MnCrF6 in C2/c, No. 15
functional: r2SCAN+U
degree of spin polarisation of a current flowing in the best direction: 0.0 %
maximum altermagnetic splitting ΔE_max: 0.00 eV
mean altermagnetic band splitting: 0.000 eV
energy by which the lowest altermagnetic ordering is favored over its best non-AM competitor: -1.2 meV per magnetic atom

Fe(SO4)F in C2/c, No. 15
functional: r2SCAN+U
degree of spin polarisation of a current flowing in the best direction: 0.0 %
maximum altermagnetic splitting ΔE_max: 0.00 eV
mean altermagnetic band splitting: 0.000 eV
energy by which the lowest altermagnetic ordering is favored over its best non-AM competitor: -2.0 meV per magnetic atom

Mn2SbO6 in P42/mnm, No. 136
functional: r2SCAN+U
degree of spin polarisation of a current flowing in the best direction: 0.0 %
maximum altermagnetic splitting ΔE_max: 0.00 eV
mean altermagnetic band splitting: 0.000 eV
energy by which the lowest altermagnetic ordering is favored over its best non-AM competitor: -30.5 meV per magnetic atom

BaSr2RuO6 in P21
functional: r2SCAN meta-GGA
degree of spin polarisation of a current flowing in the best direction: 0.0 %
maximum altermagnetic splitting ΔE_max: 0.00 eV
mean altermagnetic band splitting: 0.000 eV
energy by which the lowest altermagnetic ordering is favored over its best non-AM competitor: -24.3 meV per magnetic atom

AgMnF4 in P21/c, No. 14
functional: r2SCAN+rVV10
degree of spin polarisation of a current flowing in the best direction: 0.0 %
maximum altermagnetic splitting ΔE_max: 0.00 eV
mean altermagnetic band splitting: 0.000 eV
energy by which the lowest altermagnetic ordering is favored over its best non-AM competitor: -15.4 meV per magnetic atom

wurtz-stannite Ag2MnSnS4
functional: r2SCAN meta-GGA
degree of spin polarisation of a current flowing in the best direction: 0.0 %
maximum altermagnetic splitting ΔE_max: 0.00 eV
mean altermagnetic band splitting: 0.000 eV
energy by which the lowest altermagnetic ordering is favored over its best non-AM competitor: -4.5 meV per magnetic atom

Ba2MnO3 in C2/c, No. 15
functional: r2SCAN meta-GGA
degree of spin polarisation of a current flowing in the best direction: 0.0 %
maximum altermagnetic splitting ΔE_max: 0.00 eV
mean altermagnetic band splitting: 0.000 eV
energy by which the lowest altermagnetic ordering is favored over its best non-AM competitor: -2.9 meV per magnetic atom

Sm2Ru2O7 pyrochlore
functional: r2SCAN meta-GGA
degree of spin polarisation of a current flowing in the best direction: 0.0 %
maximum altermagnetic splitting ΔE_max: 0.00 eV
mean altermagnetic band splitting: 0.000 eV
energy by which the lowest altermagnetic ordering is favored over its best non-AM competitor: 0.0 meV per magnetic atom